Simulation summary

Within r²SCAN+rVV10, Cs2PbAs2S6 (space group P-3m1) is found to have a density of states at the Fermi energy of 0.031 per eV per atom.